Computed values

Crystal & Space group & Case & Theory & Remark & Result \\
\hline
Ag at the Σ11 (332)[1-10] symmetric tilt grain boundary in fcc Cu & - & sitting substitutionally on Cu positions, solute excess counted as 3.34 solute atoms per nm² & DFT-r2SCAN & - & smallest distance between two Ag atoms 2.53 Å; minimum Ag-Cu internuclear distance 2.65 Å; Bader charge on the silver solute -0.06 e; Δδn (normal expansion, relative to clean GB) 0.12 Å \\
isolated system of one neutral calcium atom and one neutral osmium atom & - & lowest potential curve found, separated-atom asymptote set to zero & scalar-relativistic MP2 & not checked against measurements; lacks spin-orbit coupling, which matters here; less sure, as one determinant describes the pair poorly & interaction potential at an internuclear distance of 2 Å -0.109 eV \\
reconstructed clean β-Ga2O3(010) surface after adsorption of 7.3 HF molecules per nm² & - & removal of one surface atom as GaF3(g), 1.37 nm² supercell & rev-vdW-DF2//r2SCAN+rVV10 & not checked against measurements; a rebuilt layer, which a real surface needn't reach; an upper bound & energy required for removal at the least strongly held site found, any ligands being taken from the surface 3.64 eV \\
Ni single atom on pristine 1H-phase TaS2 monolayer, free-standing & - & - & r2SCAN+rVV10 on rev-vdW-DF2 geometries & this method missed its lab check; noisy, as this method makes the sheet falsely magnetic & Eb at the lowest-energy site, relative to the free atom (positive = bound) 4.00 eV; saddle-point energy for permeation relative to the free atom -1.16 eV \\
the gas-phase ion-pair formation e⁻ + SiHClBr → SiClBr⁺ + H⁻ + e⁻ & - & - & CCSD(T)//ωB97X-D3(BJ) & not checked against measurements & minimum energy thermochemically required for the reaction at 0 K 10.71 eV \\
InGaZnO4 in a low-density amorphous state at 4.75 g/cm³ & - & Zn atom (bonded to 4 O; 2.43 Å from the defect) at interstitial H (charge -1; as a hydroxyl; nearest metals Zn at 2.4 Å, Zn at 2.4 Å, Zn at 2.5 Å, Zn at 2.5 Å and Ga at 2.6 Å) & HSE06 on r2SCAN geometries & such values missed their lab check; a learned potential made the glass; it may ionize in a larger cell; metals trap two of the electrons, and in HSE06 such forms are almost never as stable as charge +1 & zinc-67 quadrupolar coupling C_Q -21.2 MHz \\
Ta2V3Si & P63/mmc & r2SCAN structure & LAK & - & Sharvin conductance per unit area through the (0001) plane 0.687 ×10¹⁵ S/m²; Sharvin conductance per unit area through the (10-10) plane 0.501 ×10¹⁵ S/m²; Sharvin conductance per unit area through the (11-20) plane 0.511 ×10¹⁵ S/m²; Sharvin conductance per unit area through the (10-11) plane 0.568 ×10¹⁵ S/m² \\
the reaction CH3NC* → CH3* + CN* on Mo/N-terminated β-Mo2N(001) & - & - & r2SCAN+rVV10//rev-vdW-DF2 & not checked against measurements & ΔrE for separately adsorbed species -0.41 eV \\
gaseous GaMeEt & - & name: ethyl(methyl)gallium & ωB97M-V//ωB97X-D3(BJ) & not checked against measurements & vertical IP 6.88 eV; adiabatic IE 5.82 eV; vertical EA 0.60 eV; adiabatic electron affinity Eea 1.02 eV; anion vertical detachment energy 1.28 eV \\
SiH3 adsorbed on Si-terminated PtSi(011) (axes b < a < c) & - & - & rev-vdW-DF2 & - & q_ads (Bader) 0.17 e; ΔΦ_ads at an area of 1.58 nm² per adsorbate -0.10 eV; highest harmonic vibrational frequency of the adsorbate 2163 cm⁻¹ \\
Al(CH3)BrCl on Al-terminated Al3Ti(110) & - & - & r2SCAN+rVV10//rev-vdW-DF2 & the same calculation in rev-vdW-DF2 missed its lab check on binding energies & harmonic Gibbs free energy of adsorption at 10 Pa and 200 °C -0.58 eV; harmonic Gibbs free energy of adsorption at 10 Pa and 300 °C -0.32 eV; harmonic Gibbs free energy of adsorption at 10 Pa and 400 °C -0.05 eV \\
fully H-covered Si(110) (one terminal H per top Si) & - & Xe atom (no bond to the surface) of reacted XeF2 (split into Xe (with no bond to the surface) and 2 × F (on Si)), surface coverage 0.80 nm⁻² & PBEsol ΔSCF on r2SCAN+rVV10 geometries & not checked against measurements; other products may be lower & Xe 3d5/2 binding energy shift relative to Xe bonded to 2 F in gas-phase XeF2 -4.44 eV \\
isolated system of one neutral strontium atom and one neutral barium atom & - & lowest potential curve found, separated-atom asymptote set to zero & scalar-relativistic CCSD(T) & not checked against measurements; less sure, as one determinant describes the pair poorly & interaction potential at an internuclear distance of 2.4 Å 4.075 eV; interaction potential at an internuclear distance of 2.6 Å 2.748 eV; interaction potential at an internuclear distance of 2.8 Å 2.023 eV; interaction potential at an internuclear distance of 3 Å 1.609 eV; interaction potential at an internuclear distance of 3.75 Å 0.421 eV \\
SiGe (space group F-43m) doped with 8.7×10²⁰ cm⁻³ Sn occupying 3.7% of the Si sublattice & - & periodically doped ordered alloy, neutral impurities, r2SCAN cell parameters from before doping, excluding SOC & HSE06 on r2SCAN geometries & not checked against measurements & electron–dopant scattering potential (rms matrix element × cell volume) for states 1.07 Å⁻¹ apart and 0.12 eV from the band edge 8 eV Å³ \\
a-Ga-Zn-O (cation ratio Ga:Zn = 1:2) & - & O atom (bonded to 4 Zn; 3.28 Å from the defect) at an O vacancy (charge 0; the missing O was bonded to 4 Zn; nearest metals Zn at 1.5 Å, Zn at 1.5 Å, Zn at 1.8 Å, Ga at 2.9 Å and Zn at 3.0 Å) & HSE06 on r2SCAN geometries & such values missed their lab check; a learned potential made the glass & ¹⁷O QCC (C_Q) 1.65 MHz \\
sapphire (alumina) & - & defect pair of interstitial oxygen and a carbon-on-aluminum substitution, charge +2, spin 1/2, about C1 symmetry, nucleus: O with 1 O at 1.40 Å and 3 Al at 1.93 to 2.09 Å, 3.22 Å from the atom with the most spin & DD-PBE0 on HSE06 geometries & - & ¹⁷O hyperfine coupling (Axx + Ayy + Azz)/3 -3.69 MHz; oxygen-17 anisotropic hyperfine constant b, defined by A∥ = a + 2b -6.63 MHz; ¹⁷O quadrupole coupling constant -18.5 MHz; net spin within the atom's Voronoi cell 0.025 electrons \\
the reaction cyclo[CH2CH2CH2CH2CH2]* → cyclo[CH2CH2CH2CH2CH]* + H* on N/Ti-terminated TiN(100) & - & - & r2SCAN+rVV10//rev-vdW-DF2 & not checked against measurements & ΔrE for separately adsorbed species 0.76 eV \\
gas-phase dissociation SnH2(NCMe) → SnH(NCMe) + H & - & NCMe: acetonitrile & B2GP-PLYP-D3(BJ)//ωB97X-D3(BJ) & not checked against measurements & energy required to break the bond at T = 0 K 2.61 eV \\
amorphous SiOCN with 11% H (modelled as Si40O40N18C10H14) & - & reaction Si-O + H2O → Si-OH + H-O of one molecule with one Si-O bond, at one 1.68 Å bond picked for a low transition state, with the attacked Si bonded to 2 O and 2 C, and the leaving O to 2 Si at an angle of 133° to the bond & PBE0-D3(BJ) on r2SCAN+rVV10 geometries & barely checked against measurements; the glass is a bond-switching model; probably about 0.2 eV too low, to judge by coupled cluster on molecules; the attacked bond doesn't fully break & transition-state energy relative to the gas-phase molecule and pristine glass 0.43 eV; E_act with respect to the molecule's most favorable state next to the bond 0.66 eV \\
CsCl-type RuAl(110) with an ordered adlayer of one O atom per primitive surface cell & - & p(1×1) cell & DFT-r2SCAN & not checked against measurements; the layer's order was imposed; the layer has no moiré or disorder to scatter from & share of reflected electrons that change band 0.30 \\
orthorhombic TiSi2 (titanium disilicide) & Fddd & randomly distributed substitutional B on Si sites, 11.9 defects per 100 lattice sites, i.e. 18% of the Si sublattice & DFT-PBEsol & - & typical spacing from one boron atom to the closest other boron atom 2.71 Å; typical distance d(B–Ti) to the closest Ti atom 2.40 Å; typical distance d(B–Si) to the closest Si atom 2.17 Å; typical spacing from one titanium atom to the closest other titanium atom 3.03 Å; typical distance d(Ti–Si) to the closest Si atom 2.48 Å; typical spacing from one silicon atom to the closest other silicon atom 2.49 Å \\
Si DB with Si_2O backbonding near the interface of HfO2/SiO2/Si(001) & - & 0.6 Å into the Si from interface 1, the upper (001) face of Si against SiO2, total charge 0, reaction: Si-H + H′2 → Si-H′ + HH′ & r2SCAN+rVV10 & one path at one site in one model; more than one step, with one saddle converged; the same calculation in HSE06 missed its lab check & transition state (TS) energy with the non-interacting neutral passivated defect and H2 gas molecule as the reference 2.25 eV \\
polar orthorhombic (Pca21) HfO2 with Gd on 6.25% of the cation sites and compensating vacancies on 1.56% of the O sites & - & (001) film at +2% biaxial strain, one quasi-random Hf30Gd2O63 cell, single domain, axis 1 the long one and 3 along the polarization as counted from fluorite & r2SCAN+rVV10 & not checked against measurements & piezoelectric modulus d33,f of a laterally clamped film along the surface normal -5.88 pm/V \\
zinc-blende GeSi & F-43m & Sb on Si's site, ordered model, charge +1, no free-carrier scattering, 1e20 defects/cm³ & r2SCAN + T-matrix and Boltzmann transport & this method missed its lab check on dopants that give free carriers; the real, disordered material conducts heat much less well & average inverse relaxation time for phonon-defect scattering at 0.5 THz 0.018 ns⁻¹; average inverse relaxation time for phonon-defect scattering at 1 THz 0.38 ns⁻¹; average inverse relaxation time for phonon-defect scattering at 1.5 THz 3.5 ns⁻¹; average inverse relaxation time for phonon-defect scattering at 2 THz 50 ns⁻¹; average inverse relaxation time for phonon-defect scattering at 3 THz 60 ns⁻¹; average inverse relaxation time for phonon-defect scattering at 4 THz 35 ns⁻¹ \\